DFT results

1. SnGe<sub>5</sub>SiC [Pm]: optB86b-vdW (remark: doubtful: it includes the strain energy of another functional's geometry) formation energy 0.3 eV per atom